Calculated properties

Q: What does DFT-PBEsol give for the (110) surface of TaNb2W8 (C2/m) (9.3 Å film)?
A: The surface energy is 3.98 J/m².

Q: What does DFT-r2SCAN give for a Cu2Ir3(10-11) slab (R-3m) (4.6 Å film) (remark: doubtful: the cells may differ in a second way, such as a distortion that only some of them made, so their differences needn't come from the stated change)?
A: The surface energy is 2.56 J/m².

Q: What does DFT-HSE06 give for the (100) surface of CaZn2Al2 (I4/mmm) (6.1 Å film) (remark: doubtful: it includes the strain energy of another functional's geometry)?
A: The surface energy is 1.11 J/m².

Task: estimate the vdW-DF2 result for the (0001) surface of Pu2O3 (P-3m1) (11.7 Å film) (remark: doubtful: it includes the strain energy of another functional's geometry).
Answer: surface energy 0.57 J/m²

Task: estimate the PET-OMat-S (machine-learned potential) result for an AlCu2Ni3(0001) slab (P-3m1) (18.5 Å film).
Answer: surface energy 1.91 J/m²

Q: What does DFT-HSE06 give for a ZrBe2(11-20) slab (P6/mmm) (9.5 Å film) (remark: doubtful: it includes the strain energy of another functional's geometry)?
A: The surface energy is 2.61 J/m².

Q: What does r²SCAN+D3(BJ)-ATM give for an Al2CuRu3(10-10) slab (P-3m1) (10.9 Å film) (remark: doubtful: it includes the strain energy of another functional's geometry)?
A: The surface energy is 2.70 J/m².

Q: What does DFT (LDA) give for a NiRuSc2(110) slab (P4/mmm) (6.7 Å film) (remark: doubtful: it includes the strain energy of another functional's geometry)?
A: The surface energy is 2.22 J/m².

Task: estimate the DFT-r2SCAN result for the (110) surface of wolframite-type FeMoO4 (P2/c) (7.1 Å film) (remark: doubtful: it includes the strain energy of another functional's geometry).
Answer: surface energy 1.54 J/m²

Q: What does DFT-PBEsol give for a PbSbO2I(100) slab (Cmcm) (11.5 Å film)?
A: The surface energy is 0.49 J/m².

Task: estimate the PET-OMAD-S (machine-learned potential) result for an ordered Hf1.5Zr0.5Rh(110) slab (P4/mmm) (6.9 Å film).
Answer: surface energy 1.63 J/m²

Task: estimate the BEEF-vdW result for the (11-20) surface of Ni3Cu (R-3m) (7.4 Å film) (remark: doubtful: it includes the strain energy of another functional's geometry).
Answer: surface energy 2.07 J/m²